First-principles data

1. perovskite CsCdF₃: r²SCAN effective mass of electrons 0.42 m0
2. Bi1 Cs1 Ge1 [P6₃mc, No. 186]: PET-OMat-S (machine-learned potential) (remark: without LO-TO splitting) highest phonon wavenumber at q = 0 (without LO–TO splitting) 147 cm-1